Computed values

We ran MACE-MPA-0 (machine-learned potential) on Cu3AsS2Se2 (C2) and found that its formation energy per atom is -0.2 eV per atom.

We ran HSE12 on LaPbSOCl (Pm) and found that its calculated bandgap energy is 3.5 eV.

When CaNi3B (P4mm) is calculated with optPBE-vdW, the mean atomic volume is 13 Å3/atom.

When SrSiTeO6 (P-6c2) is calculated with MACE-MPA-0 (machine-learned potential), the C44 is 28.97 GPa, the VRH Poisson's ratio is 0.298, the polycrystalline longitudinal elastic wave velocity v_l is 6.146 km s⁻¹, the polycrystalline shear wave velocity is 3.298 km s⁻¹ and the Debye temperature from elastic wave velocities is 462.0 K.